compound, symmetry, case, functional, remark, principal ¹¹⁵In hyperfine value (smallest in size) [MHz], principal ¹¹⁵In hyperfine value (middle in size) [MHz], principal ¹¹⁵In hyperfine value (largest in size) [MHz]
bixbyite In2O3, -, "Sc on the In site (Sc_In), charge +1, spin 1/2, on the In site with 6 O at a mean 2.19 Å, about C1 symmetry, nucleus: In with 6 O at 2.12 to 2.21 Å, 2.21 Å from the atom with the most spin", HSE06, the isotropic part lacks core polarization, -125, -126, -137
InGaZnO4, P2/m, "Hf on In's site next to interstitial O, Ga and Zn ordered in rows, charge 0, spin 1/2, on the In site with 6 O at a mean 2.19 Å, about Cs symmetry, nucleus: In with 6 O at 2.09 to 2.25 Å, 4.45 Å from the atom with the most spin, mean of 2 alike", HSE06, this charge is never the stable one; the isotropic part lacks core polarization, 10.0, 10.2, 15.2